Computed values

Q: What does DFT (PBE) give for an aluminum-on-tin substitution in zinc metastannate (ZnSnO<sub>3</sub>) (space group P-1, no. 2) (1-in-6 replacement)?
A: The lattice parameter along the a axis is 3.227 Å, the b lattice parameter is 6.069 Å, the cell parameter along the c axis is 6.727 Å, the average of the 6 shortest interatomic distances from the doping site is 1.989 Å and the relative variation of the volume per atom is -2.876 %.

Task: estimate the HSE06@PBE result for the (11-20) surface of MgHgZn2S4 (space group P3m1) (7.8 Å film).
Answer: ionization potential 6.77 eV

Q: What does PET-OMat-S (machine-learned potential) give for Ga<sub>6</sub>PN<sub>5</sub> (space group P31m, no. 157)?
A: The enthalpy of formation is -0.40 eV/atom.

Q: What does TPSS give for barium aluminum tantalate (Ba<sub>2</sub>AlTaO<sub>6</sub>) (space group P4/mmm, no. 123)?
A: The calculated band gap is 0.97 eV.

Q: What does DFT (PBEsol) give for the (001) surface of ZrGeO4 (space group I41/a) (10.5 Å film)?
A: The EA is 3.65 eV.

Q: What does LAK give for a neutral As-on-Se antisite (site 1 of 2) in a sheet of As2Se3 (30-atom cell)?
A: The ionization potential is 5.32 eV.

Experimentally, AlN (wurtzite, P63mc) has an electron affinity of 1.9 eV (298 K).
Task: estimate the DFT (PBEsol) result for the (11-20) surface of aluminum nitride (AlN) (thickness t = 9.4 Å).
Answer: EA 2.93 eV

Q: What does DFT (r2SCAN) give for the (100) surface of ordered Ga<sub>0.4</sub>Al<sub>0.6</sub>Sb (space group Imm2, no. 44) (thickness t = 8.7 Å)?
A: The mean nearest-neighbour distance is 2.652 Å, the slab thickness between the outermost nuclei is 7.136 Å and the shortest interatomic distance is 2.631 Å.

Task: estimate the rVV10 result for a tellurium-on-bromine substitution in CuBrI (space group P-4m2, no. 115) (1-in-8 replacement).
Answer: near-Fermi-level density of states (DOS, window half-width ≈ 0.4 eV) 0.902 states/eV per atom

Q: What does DFT (PBEsol) give for the (11-20) surface of ordered Cd<sub>0.5</sub>Zn<sub>0.5</sub>Te (space group P3m1, no. 156) (thickness t = 8.8 Å)?
A: The ionization potential is 5.39 eV.

Q: What does DFT (PBE) give for SnSiC2 (space group P63mc)?
A: The elastic stiffness c13 is 56.18 GPa, the elastic stiffness c33 is 386.0 GPa and the elastic stiffness c44 is 97.75 GPa.

Task: estimate the DFT (PBEsol) result for the (0001) surface of SiSn (space group P-6m2) (21.1 Å film, hydrogen-capped).
Answer: EA 4.25 eV

Task: estimate the DFT (PBE) result for a neutral germanium vacancy (site 2 of 2) in GeSi<sub>2</sub>N<sub>4</sub> (space group Pm, no. 6) (28-atom supercell) (remark: doubtful).
Answer: largest atomic spin magnetic moment 0.683 μB

Q: What does DFT (PBEsol) give for a two-dimensional crystal of ordered HfS<sub>0.75</sub>Te<sub>0.75</sub>Se<sub>0.5</sub> (remark: doubtful: it includes the strain energy of another functional's geometry)?
A: The mixing energy relative to isostructural Hf<sub>4</sub>S<sub>3</sub>Se<sub>5</sub> and Hf<sub>4</sub>S<sub>3</sub>Te<sub>5</sub> sheets is 1.054 meV/atom.

Task: estimate the PBE+D3(BJ) result for a two-dimensional crystal of Sb<sub>2</sub>SeTe<sub>2</sub> (space group R3m, no. 160) (layer count 1) (remark: doubtful).
Answer: EA 4.54 eV

Q: What does DFT (PBEsol) give for the (110) surface of intermetallic Ru<sub>2</sub>IrNi<sub>2</sub>Al<sub>5</sub> (space group P4mm, no. 99) (thickness t = 6.3 Å)?
A: The near-Fermi-level density of states (DOS, window half-width ≈ 0.2 eV) is 0.618 states/eV per atom.